First-principles data

When B19 VPt [Pmma] (+2.4% uniaxial strain along [100]) is calculated with PBEsol (remark: doubtful: the average over energy may be far from the value at the Fermi level itself, and can even change the other way), the DOS near E_F (about ±0.2 eV) is 0.999 states/eV per atom.
When Ta4VFe5 [P4/mmm] is calculated with optB86b-vdW, the DOS near E_F (about ±0.2 eV) is 0.893 states/eV per atom, the DOS spin polarization near E_F is 66.98 % and the largest local magnetic moment (spin contribution) is 1.243 Bohr magnetons.